compound & system & theory & remark & result \\
\hline
Nb(110) whose terrace holds 0.8 F atoms per nm² & etch step *NbOF2 + *F → NbOF3(g) (the Nb is an adatom, and takes F from the terrace), A = 1.23 nm² per surface cell & transition-state theory on rev-vdW-DF2//r2SCAN+rVV10 & not checked against measurements; its electronic state is in doubt; the products lie above the transition state; the saddle may be that of another motion & log10[k(25 °C)/s⁻¹] for crossing the barrier 4.3; log10[k(250 °C)/s⁻¹] for crossing the barrier 8.0; log10[k(600 °C)/s⁻¹] for crossing the barrier 9.9 \\
H:InP(001)-2×2 & reaction Ga(C2H5)3(g) + H* → Ga(C2H5)2* + C2H6(g) (exchange with a surface group; the molecule's C atom bonds to the surface group's H atom, and the rest of the molecule stays on the surface) at a surface P atom, 1 H/dimer, cell area 1.39 nm² & transition-state theory on HSE06-D3(BJ)//r2SCAN+rVV10 & not checked against measurements & log10 k$_{ads}$→TS (k in s⁻¹) at 400 °C 5.9; log10 k$_{ads}$→TS (k in s⁻¹) at 550 °C 7.1; log10 k$_{ads}$→TS (k in s⁻¹) at 700 °C 8.0 \\
non-crystalline Si$_{3}$N$_{4}$ with surface concentrations [NH$_{2}$] = 4.3 nm⁻² and [NH] = 4.3 nm⁻² & etch step (*N)3Si(NH2) + HF(g) + H2O(g) → (*N)2SiF(NH2) + *NH + H2O(g) (HF breaking the Si-N back bond, with H2O as the proton's relay), initial coordination shell of the reacting Si: 4 N at 1.72, 1.75, 1.77 and 1.77 Å, scissile bond 1.77 Å, supercell area 1.16 nm² & transition-state theory on r2SCAN+rVV10 & this method missed its lab check on barriers; a lower path may exist; its edge-sharing tetrahedra may be unusually reactive; one patch of a glass that a learned potential made; one site of one small amorphous model; the surface is metastable, as it has a lower form & log10 of the elementary-step rate constant in s⁻¹ from the adsorbed state at T = 25 °C -15.7; log10 of the elementary-step rate constant in s⁻¹ from the adsorbed state at T = 250 °C -3.2; log10 of the elementary-step rate constant in s⁻¹ from the adsorbed state at T = 600 °C 3.5 \\
H-terminated Ge(100)-(2×1) (one H per dimer atom) & etch step (*Ge)2(*GeH)GeH + HF(g) + HF(g) → (*Ge)2(*GeH)GeF + HF(g) + H2(g) (HF replacing H, with a second HF as the proton's relay), 1.28 nm² slab model & transition-state theory on HSE06-D3(BJ)//r2SCAN+rVV10 with a CCSD(T) cluster correction & r2SCAN+rVV10 missed its lab check on barriers & log10 of the elementary-step rate constant in s⁻¹ from the adsorbed state at T = 25 °C -10.6; log10 of the elementary-step rate constant in s⁻¹ from the adsorbed state at T = 250 °C -0.7; log10 of the elementary-step rate constant in s⁻¹ from the adsorbed state at T = 600 °C 4.6 \\
(001)-(2×1) surface of Si with a Ge surface layer one atom thick, clean away from the reaction site & reaction PHC(CH3)3* → PC(CH3)3* + H* (decomposition of an adsorbed fragment; the group's H moves to a surface Ge atom that is three or more bonds from its site, and its P atom bonds to a surface Ge atom that is two bonds from its site) at the two atoms of one dimer (Ge-PHC(CH3)3 and Ge-H), lateral cell area of 2.36 nm² & transition-state theory on RPBE//r2SCAN+rVV10 & r2SCAN+rVV10 missed its lab check on barriers & lg(k/s⁻¹) at 400 °C 4.4; lg(k/s⁻¹) at 600 °C 6.3; lg(k/s⁻¹) at 800 °C 7.6; lg(k/s⁻¹) at 1000 °C 8.4 \\
otherwise clean Si(001)-2×1 having one As atom as dimer partner of the first atom & reaction Cl* + H* → HCl(g) (recombinative desorption) at neighbouring atoms of two dimers in one row (Si-Cl and Si-H), lateral cell area of 2.36 nm² & transition-state theory on r2SCAN+rVV10 & this method missed its lab check on barriers; the saddle may be that of another motion & lg(k/s⁻¹) at 400 °C -7.9; lg(k/s⁻¹) at 600 °C -2.7; lg(k/s⁻¹) at 800 °C 0.6; lg(k/s⁻¹) at 1000 °C 2.9 \\
otherwise clean Si(001)-2×1, strained by +1.5% in its plane & reaction SiH3* → SiH2* + H* (decomposition of an adsorbed fragment; the group's H moves to a surface Si atom that is three or more bonds from its site, and its Si atom bonds to a surface Si atom that is two bonds from its site) at the two atoms of one dimer (Si-SiH3 and Si-H), 2.44 nm² cell & transition-state theory on r2SCAN+rVV10 & this method missed its lab check on barriers; a bare dimer is flat rather than buckled in some state; a lower path may exist; a spin crossing wasn't calculated; on this stretched face a flat dimer may be lower & lg(k/s⁻¹) at 400 °C 6.5; lg(k/s⁻¹) at 600 °C 7.9; lg(k/s⁻¹) at 800 °C 8.8; lg(k/s⁻¹) at 1000 °C 9.4 \\
GaAs (110) surface, otherwise clean & reaction H* + H* → H2(g) (recombinative desorption) at two bonded surface atoms (Ga-H and As-H), lateral cell area of 1.35 nm² & transition-state theory on RPBE//r2SCAN+rVV10 & r2SCAN+rVV10 missed its lab check on barriers; a higher saddle may lie on the way & lg(k/s⁻¹) at 400 °C 4.1; lg(k/s⁻¹) at 550 °C 5.7; lg(k/s⁻¹) at 700 °C 6.9 \\
clean α-Al$_{2}$O$_{3}$(0001) surface & reaction H2S → SH* + H* (dissociative adsorption), lateral cell area of 1.37 nm² & transition-state theory on RPBE//r2SCAN+rVV10 & r2SCAN+rVV10 missed its lab check on barriers & log10 k$_{ads}$→TS (k in s⁻¹) at 100 °C 11.5; log10 k$_{ads}$→TS (k in s⁻¹) at 200 °C 11.6; log10 k$_{ads}$→TS (k in s⁻¹) at 300 °C 11.7; log10 k$_{ads}$→TS (k in s⁻¹) at 400 °C 11.7 \\
AlN(10$\bar{1}$0) with each surface Al terminated by one F and each surface N by one H & etch step *AlF + *NH + HF(g) + HF(g) → *AlF-F + *NH-H + HF(g) (HF splitting its H-F bond over AlF and NH, with a second HF as the proton's relay), 0.93 nm² slab model & transition-state theory on r2SCAN+rVV10 & not checked against measurements; the products lie above the transition state & log10 of the elementary-step rate constant in s⁻¹ from the adsorbed state at T = 25 °C -21.1; log10 of the elementary-step rate constant in s⁻¹ from the adsorbed state at T = 250 °C -7.3; log10 of the elementary-step rate constant in s⁻¹ from the adsorbed state at T = 600 °C -0.1 \\
hydroxylated α-cristobalite SiO$_{2}$(101) with 4.9 single silanols per nm² & reaction O-WF5* + H2O + H2O → O-WF4(OH)* + HF + H2O (co-reactant's ligand exchange; following O-H* + WF6 → O-WF5* + HF; the grafted W is bonded to one O of the surface), lateral cell area of 1.63 nm² & transition-state theory on r2SCAN+rVV10 & this method missed its lab check on barriers; the products lie above the transition state & log10 k$_{ads}$→TS (k in s⁻¹) at 100 °C 1.4; log10 k$_{ads}$→TS (k in s⁻¹) at 200 °C 3.5; log10 k$_{ads}$→TS (k in s⁻¹) at 300 °C 4.9; log10 k$_{ads}$→TS (k in s⁻¹) at 400 °C 5.9 \\
bare Mo(110) & reaction Me* + H* → CH4 (ligand's removal by adsorbed hydrogen; following CH4 → Me* + H*), 1.12 nm² cell & transition-state theory on rev-vdW-DF2//r2SCAN+rVV10 & not checked against measurements; a higher saddle may lie on the way & lg(k/s⁻¹) at 100 °C -6.2; lg(k/s⁻¹) at 200 °C -1.9; lg(k/s⁻¹) at 300 °C 0.9; lg(k/s⁻¹) at 400 °C 2.8 \\
clean GaSb(110) & reaction Be (adatom) + Ga (top layer) → Be (top layer) + Ga (adatom) (an adatom's exchange into the top layer), 1.58 nm² cell & transition-state theory on HSE06-D3(BJ)//r2SCAN+rVV10 & not checked against measurements & lg(k/s⁻¹) at 400 °C 11.1; lg(k/s⁻¹) at 550 °C 11.4; lg(k/s⁻¹) at 700 °C 11.6 \\
α-AlF$_{3}$(01$\bar{1}$2) with one extra AlF$_{3}$ formula unit & ligand transfer F* + AlCl(CH3)2 → Cl* + AlF(CH3)2, which hands Cl to the added Al atom (originally bonded to 5 F), A = 1.92 nm² per surface cell & transition-state theory on ωB97M-V//r2SCAN+rVV10 & r2SCAN+rVV10 missed its lab check on barriers; a higher saddle may lie on the way; a more strongly bound state lies off this path; the barrier may be largely the molecule's release from another site; the products lie above the transition state & log10 k$_{ads}$→TS (s⁻¹) at 150 °C, adsorbed state as reactant -7.5; log10 k$_{ads}$→TS (s⁻¹) at 250 °C, adsorbed state as reactant -3.4; log10 k$_{ads}$→TS (s⁻¹) at 350 °C, adsorbed state as reactant -0.5 \\
clean GaN (10$\bar{1}$0) & reaction NH3(g) → NH2* + H* (dissociative adsorption; NH2 goes to the Ga atom and H to the N atom) at two top atoms that surface each other across a trough (bare Ga and bare N), lateral cell area of 1.32 nm² & transition-state theory on r2SCAN+rVV10 & this method missed its lab check on barriers & log10 k$_{ads}$→TS (k in s⁻¹) at 700 °C 12.4 \\
fully strained Si$_{0.75}$Ge$_{0.25}$(001)-(2×1) on the Si lattice, H-covered, in-plane strain −1.0% & reaction H* + H* → H2(g) (recombinative desorption) at the two atoms of one dimer (Si-H and Si-H), lateral cell area of 2.36 nm² & transition-state theory on ωB97M-V//r2SCAN+rVV10 & r2SCAN+rVV10 missed its lab check on barriers; one random arrangement of the alloy & lg(k/s⁻¹) at 400 °C -7.9; lg(k/s⁻¹) at 600 °C -3.0; lg(k/s⁻¹) at 800 °C 0.1; lg(k/s⁻¹) at 1000 °C 2.2 \\
H-covered In0.25Ga0.75N(0001) & reaction Mg(C5H5)2(g) + H* → MgC5H5* + C5H6(g) (exchange with a surface group; the molecule's C atom bonds to the surface group's H atom, and the rest of the molecule stays on the surface) at a surface Ga atom, H on three top atoms in four, 1.11 nm² cell & transition-state theory on ωB97M-V//r2SCAN+rVV10 & not checked against measurements; one random arrangement of the alloy; the products lie above the transition state & log k (base 10, s⁻¹) relative to an intermediate as the starting state, T = 700 °C 4.5; log k (base 10, s⁻¹) relative to an intermediate as the starting state, T = 900 °C 6.0; log k (base 10, s⁻¹) relative to an intermediate as the starting state, T = 1100 °C 7.0 \\
clean Ge(001)-(2×1) surface & reaction P (adatom) + Ge (top layer) → P (top layer) + Ge (adatom) (an adatom's exchange into the top layer), lateral cell area of 2.56 nm² & transition-state theory on HSE06-D3(BJ)//r2SCAN+rVV10 & not checked against measurements; its electronic state is in doubt & lg(k/s⁻¹) at 300 °C 8.0; lg(k/s⁻¹) at 400 °C 8.7; lg(k/s⁻¹) at 500 °C 9.2 \\
amorphous InGaZnO$_{4}$ with an areal OH density of 6.9 groups/nm² & reaction O-H* + O-SiH2Cl* → (O)2SiH2* + HCl (later ligand exchange; following O-H* + SiH2Cl2 → O-SiH2Cl* + HCl; the grafted Si is bonded to one O of the surface), lateral cell area of 1.16 nm² & transition-state theory on RPBE//r2SCAN+rVV10 & r2SCAN+rVV10 missed its lab check on barriers; may be largely strain; one patch of a glass that a learned potential made & lg(k/s⁻¹) at 100 °C -1.5; lg(k/s⁻¹) at 200 °C 1.2; lg(k/s⁻¹) at 300 °C 2.9; lg(k/s⁻¹) at 400 °C 4.1 \\
H-covered Si(001)-2×1, with one Sb atom in the nearest like top site that isn't bonded to the site & reaction H* + H* → H2(g) (recombinative desorption) at the two atoms of one dimer (Si-H and Si-H), no H on Sb, 2.36 nm² cell & transition-state theory on HSE06-D3(BJ)//r2SCAN+rVV10 & r2SCAN+rVV10 missed its lab check on barriers & lg(k/s⁻¹) at 400 °C -5.9; lg(k/s⁻¹) at 600 °C -1.4; lg(k/s⁻¹) at 800 °C 1.3; lg(k/s⁻¹) at 1000 °C 3.3 \\
m-HfO$_{2}$($\bar{1}$11) (clean) & reaction MoF6 → MoF5* + F* (dissociative adsorption), lateral cell area of 1.31 nm² & transition-state theory on ωB97M-V//r2SCAN+rVV10 & r2SCAN+rVV10 missed its lab check on barriers; a higher saddle may lie on the way; a lower path may exist; the saddle covers only a later part of the step & log k (base 10, s⁻¹) relative to the beginning of the reaction pathway, T = 100 °C 2.4; log k (base 10, s⁻¹) relative to the beginning of the reaction pathway, T = 200 °C 4.4; log k (base 10, s⁻¹) relative to the beginning of the reaction pathway, T = 300 °C 5.7; log k (base 10, s⁻¹) relative to the beginning of the reaction pathway, T = 400 °C 6.6 \\
bare Ir(111) & reaction Ni(CO)4 → Ni(CO)3* + CO* (dissociative adsorption), 1.02 nm² cell & transition-state theory on r2SCAN+rVV10 & this method missed its lab check on barriers & log10 k$_{ads}$→TS (k in s⁻¹) at 100 °C 11.4; log10 k$_{ads}$→TS (k in s⁻¹) at 200 °C 11.5; log10 k$_{ads}$→TS (k in s⁻¹) at 300 °C 11.5; log10 k$_{ads}$→TS (k in s⁻¹) at 400 °C 11.6 \\
TiN(111), with a full layer of NH in the places of the next N & reaction N-H* + InMe3 → N-InMe2* + CH4 (first ligand exchange), lateral cell area of 0.93 nm² & transition-state theory on rev-vdW-DF2//r2SCAN+rVV10 & r2SCAN+rVV10 missed its lab check on barriers & log10 k$_{ads}$→TS (k in s⁻¹) at 100 °C 3.1; log10 k$_{ads}$→TS (k in s⁻¹) at 200 °C 5.2; log10 k$_{ads}$→TS (k in s⁻¹) at 300 °C 6.5; log10 k$_{ads}$→TS (k in s⁻¹) at 400 °C 7.4 \\